DFT results

DFT (PBE) predicts that BeZnSe<sub>2</sub> in P3m1 has a mass density of 4.714 g/cm^3, an average nearest-neighbour interatomic distance of 2.309 Å, a lattice parameter a of 3.850 Å, a length of lattice vector c of 6.375 Å and an average distance from the Se site to the atoms in its nearest-neighbour shell of 2.338 Å.

DFT-LDA gives TeSeO6 in P6/mmm a mass density of 4.733 g/cm^3, an average nearest-neighbour interatomic distance of 1.842 Å, a lattice parameter a of 7.064 Å, a length of lattice vector c of 7.370 Å and an average distance from the Te site to its 6 nearest neighbors of 1.885 Å.

PBE+D3(BJ) gives In<sub>4</sub>Te<sub>2</sub>SeS in P3m1 (ordered P3m1 structure with 12% unlike-atom pairs) a mass density of 5.498 g/cm^3, an average nearest-neighbour interatomic distance of 2.716 Å, a lattice parameter a of 4.132 Å and a length of lattice vector c of 33.73 Å.

DFT (PBE) predicts that LaAl<sub>2</sub>NbO<sub>7</sub> in Cmcm has a mass density of 4.940 g/cm^3, an average nearest-neighbour interatomic distance of 1.900 Å, a lattice parameter a of 10.54 Å, a cell parameter along the b axis of 6.732 Å, a length of lattice vector c of 7.537 Å and an average distance from the Al site to its 7 nearest neighbors of 2.290 Å.